Q: What does TM give for Ca2YTe3 (P-3m1)?
A: The calculated band gap is 0.00 eV.

Q: What does GGA-PBEsol give for Ca2SiTe4 (Cmmm)?
A: The density of states within about 0.4 eV of the Fermi level is 0.311 states/eV per atom.

Q: What does GGA-PBEsol give for Fe2Co9Cu (P4/mmm)?
A: The density is 9.211 g/cm³, the mean distance to the nearest neighbour is 2.464 Å, the lattice constant a is 3.486 Å, the lattice constant c is 10.47 Å and the mean distance from the Co site to its 12 nearest neighbours is 2.466 Å.

Q: What does r2SCANh give for Fr5BrClI3 (P1) (P1 site ordering, fraction of unlike pairs = 40%) (remark: doubtful: it includes the strain energy of another functional's geometry)?
A: The energy relative to the Cm order with 37% unlike pairs is -0.050 meV/atom.

Task: estimate the PET-OMAD-S (machine-learned potential) result for Sr2Ca2Sb2Te (I4/mmm).
Answer: volume 37.6 Å³ per atom

Task: estimate the rSCAN result for Cs3Cl2Br (P-6m2) (-0.8% uniaxial strain along [0001]).
Answer: mean electron mass 0.41 electron masses

Q: What does r²SCAN give for In3Se3S (R-3m)?
A: The density of states within about 0.4 eV of the Fermi level is 0.324 states/eV per atom, the shear modulus (Hill average) is 11.16 GPa, the Young's modulus (Hill average) is 31.35 GPa, the elastic constant C11 is 72.01 GPa, the elastic constant C12 is 43.91 GPa and the elastic constant C13 is 44.12 GPa.

Q: What does r²SCAN give for Zn3InBiSe6 (R3) (on the lattice of Zn3TlInSe6)?
A: The calculated smallest direct gap is 2.003 eV.

Task: estimate the HSEsol result for C10H10Fe (P2_1/c) (P = 2 GPa).
Answer: calculated band gap 4.87 eV

Q: What does LDA (VWN) give for CdGeIn2O5 (P3m1) (remark: doubtful: the gap is so narrow that the bands may be crossed or inverted)?
A: The calculated smallest direct gap is 0.855 eV.

Task: estimate the vdW-DF-cx result for Co3CuInBi (P3m1).
Answer: volume 14.5 Å³ per atom

Task: estimate the HSE12s result for ordered Au3In0.5Al0.5 (P4/mmm) (at the lattice parameters of Pt6InAl).
Answer: density of states within about 0.2 eV of the Fermi level 0.293 states/eV per atom

Q: What does LDA give for Na2TlInBr4 (Imma) (remark: doubtful: it includes the strain energy of another functional's geometry)?
A: The energy of formation is -1.37 eV per atom.

Task: estimate the r²SCAN result for CoSnO3 (R-3) (-3% uniaxial strain along [0001], other dimensions held).
Answer: largest spin moment on one atom 2.687 μB, energy relative to the unstrained cell 8.154 meV/atom and uniaxial stress, positive in tension -7.232 GPa

Q: What does MACE-MPA-0 (machine-learned potential) give for Sr2BiI (R-3m)?
A: The bulk modulus is 18 GPa.

Task: estimate the PET-OMAD-S (machine-learned potential) result for Ga4Al3Sb2As5 (R3m) (remark: without LO-TO splitting).
Answer: top optical phonon 358 cm⁻¹